Calculated properties

Si at the grain boundary of a Σ5 (001) twist bicrystal of fcc Cu, 1.56 solute atoms per nm²
functional: RPBE
remark: the same calculation in r2SCAN missed its lab check
segregation energy from its most stable site in bulk Cu (negative if bound) (most stable site): -0.14 eV